First-principles data

1. PrOs2Si2 (No. 139): r²SCAN enthalpy of formation -0.74 eV atom⁻¹
2. Ni3PtGe4 (No. 6): r²SCAN enthalpy of formation -0.31 eV atom⁻¹
3. TiPd5Al2 (I4/mmm): r²SCAN enthalpy of formation -0.79 eV atom⁻¹
4. Y2CoPtAl4 (No. 38): r²SCAN enthalpy of formation -0.78 eV atom⁻¹
5. Sr6ZnAl2 (Immm): r²SCAN enthalpy of formation -0.08 eV atom⁻¹
6. Tl3MgCl5 (No. 140): r2SCAN+rVV10 enthalpy of formation -1.53 eV atom⁻¹
7. Ca3La2Ge4 (P21/c): r²SCAN enthalpy of formation -0.90 eV atom⁻¹
8. BaCu2F8 (No. 82): r²SCAN enthalpy of formation -2.33 eV atom⁻¹
9. Pu2H2Br3Cl (No. 156): r2SCAN+rVV10 enthalpy of formation -1.63 eV atom⁻¹
10. ScMn6Al6 (Imm2): r²SCAN enthalpy of formation -0.29 eV atom⁻¹
11. RuV5Te12 (No. 12): r2SCAN+rVV10 enthalpy of formation -0.40 eV atom⁻¹
12. Hf4Ga2CN (No. 164): r²SCAN enthalpy of formation -1.03 eV atom⁻¹
13. Ba7Al13 (No. 164): r²SCAN enthalpy of formation -0.27 eV atom⁻¹
14. Ce2UAs2N2 (No. 12): r²SCAN enthalpy of formation -1.64 eV atom⁻¹
15. Sr2Ag12Al5 (No. 166): r²SCAN enthalpy of formation -0.18 eV atom⁻¹
16. Nd4GaSbS9 (No. 41): r²SCAN enthalpy of formation -1.80 eV atom⁻¹
17. Mn3OF5 (No. 8): r2SCAN+U enthalpy of formation -2.72 eV atom⁻¹
18. Ca2Au4Zn3 (Cmce): r²SCAN enthalpy of formation -0.58 eV atom⁻¹
19. Mg2Ir2P (P4/mbm): r²SCAN enthalpy of formation -0.49 eV atom⁻¹
20. Y2Co5Ga4 (No. 69): r²SCAN enthalpy of formation -0.28 eV atom⁻¹
21. C12H8Br2GeN2 (C2/c): r2SCAN+rVV10 enthalpy of formation -0.07 eV atom⁻¹
22. NdDyCr2O8 (F222): r2SCAN+U enthalpy of formation -2.77 eV atom⁻¹
23. ScRuIr2B (No. 123): r²SCAN enthalpy of formation -0.66 eV atom⁻¹
24. Nb2RhIr3 (No. 65): r²SCAN enthalpy of formation -0.63 eV atom⁻¹